Within r2SCAN, Re3MnGa2Al2Si4 (P4mm) is found to have a density of 9.63 g/cm³, an energy above competing phases of 42 meV/atom and a cohesive energy of 5.15 eV/atom.
Within r2SCAN, the Lu-Sc-W-Ru compound LuSc2WRu4 (Fd-3m, #227) is found to have a density of 10.85 g/cm³, a cohesive energy of 6.19 eV/atom and a states at Fermi level of 0.298 per eV per atom.
Within r2SCAN+rVV10, cesium lanthanum copper selenide (CsLa2CuSe4) (Cmcm, #63) is found to have a density of 5.48 g/cm³, an energy above competing phases of -13 meV/atom and a cohesive energy of 4.86 eV/atom.
lanthanum cobalt oxide (La2CoO4) (I4/mmm, #139) was studied in r2SCAN, where its density equals 6.55 g/cm³, its energy above competing phases equals 32 meV/atom and its cohesive energy equals 6.36 eV/atom.
Within r2SCAN, LuP2O2N3 (P2_1/c, #14) is found to have a density of 5.82 g/cm³, an energy above competing phases of -40 meV/atom and a cohesive energy of 5.75 eV/atom.
Mo16Ta2H3Te24 (P-1, #2) was studied in r2SCAN, where its density equals 7.37 g/cm³, its energy above competing phases equals 18 meV/atom, its cohesive energy equals 4.03 eV/atom and its states at Fermi level equals 0.39 per eV per atom.
Within r2SCAN+rVV10, Ga12SbP11 (Cm, #8) is found to have a density of 4.34 g/cm³, an energy above competing phases of 34 meV/atom and a cohesive energy of 3.71 eV/atom.
Within r2SCAN, the W-Co-Al compound WCo6Al (Fm-3m, #225) is found to have a density of 10.28 g/cm³, an energy above competing phases of 189 meV/atom, a cohesive energy of 4.94 eV/atom and a states at Fermi level of 0.52 per eV per atom.
cesium copper molybdenum oxide (CsCuMo3O10) (Pna2_1, #33) was studied in r2SCAN+U, where its density equals 3.72 g/cm³ and its energy above competing phases equals 43 meV/atom.
Within r2SCAN, Zr3Cd2B4 (P-3m1) is found to have a density of 7.02 g/cm³, an energy above competing phases of 36 meV/atom, a cohesive energy of 5.61 eV/atom and a states at Fermi level of 0.29 per eV per atom.
Within r2SCAN+rVV10, potassium sodium gallium telluride (KNa3Ga4Te8) (P2_1, #4) is found to have a density of 4.52 g/cm³, an energy above competing phases of 25 meV/atom and a cohesive energy of 2.99 eV/atom.
Tl2Co2O7 (Fd-3m) was studied in r2SCAN, where its density equals 9.01 g/cm³, its energy above competing phases equals 28 meV/atom and its cohesive energy equals 3.98 eV/atom.